Simulation summary

LAK with a full core hole on r²SCAN geometries run on low-density a-InGaZnO4 model with ρ = 4.75 g·cm⁻³, O atom (neighbours Ga at 1.84 Å (which has 4 O), In at 2.12 Å (5 O), In at 2.13 Å (6 O)), quenched, defect-free, sample ID 3, 1 eV broadening applied, energy calibrant: measured ZnO peak (remark: such values missed their lab check; a learned potential made the glass) finished: O K-edge XANES onset energy at σ = 0.25 Mb = 532.01 eV, centre of gravity of the oxygen K-edge X-ray absorption spectrum over 528–548 eV = 538.21 eV, position of the 1st of 2 absorption peaks at the O K edge = 533.9 eV, energy of the 2nd of 2 peaks in the O K-edge XANES = 537.8 eV